{"formula": "YCuS2", "sg": "P21/c", "case": "neutral H interstitial, 32-atom cell", "xc": "DFT (PBEsol)", "cell spin magnetic moment [μB]": 0.990, "largest atomic spin magnetic moment [μB]": 0.145}
{"formula": "AgCu3In4Te8", "sg": "P1", "case": "Ni at the Cu position (Ni_Cu) (site 1 of 3), 1/6 substitution", "xc": "DFT (PBEsol)", "remark": "doubtful", "cell spin magnetic moment [μB]": 0.500, "largest atomic spin magnetic moment [μB]": 0.259}